First-principles data

AgScP2S6 (space group P-31c), P vacancy
functional: r²SCAN+rVV10 with HSE06 band edges
unpaired-spin count for q = +1: 0.00
unpaired-spin count for q = 0: 1
unpaired-spin count for q = -1: 0.00